Calculated properties

Q: What does HSE06 on r2SCAN geometries give for an O atom (bonded to 1 In and 2 Ga; 3.15 Å from the defect) at an O vacancy (charge +2; the missing O was bonded to 1 In, 1 Ga and 2 Zn; nearest metals Zn at 2.0 Å, Zn at 2.3 Å, In at 2.6 Å, Ga at 2.9 Å and Ga at 3.2 Å) in amorphous 5:1:3 indium-gallium-zinc oxide (remark: such values missed their lab check; a learned potential made the glass; includes a lasting rearrangement of the glass)?
A: The ¹⁷O C_Q is 5.16 MHz.

Q: What does DFT (r2SCAN) give for an O atom (bonded to 1 Ga and 2 Zn; 2.88 Å from the defect) at interstitial H (charge +1; as a hydroxyl; nearest metals Ga at 2.4 Å, Zn at 2.5 Å, Zn at 2.5 Å, Zn at 2.6 Å and Zn at 2.8 Å) in amorphous ternary oxide containing gallium and zinc in a mole ratio of 1 to 2 (remark: such values missed their lab check; a learned potential made the glass; includes a lasting rearrangement of the glass)?
A: The ¹⁷O C_Q is 4.71 MHz and the quadrupolar asymmetry is 0.88.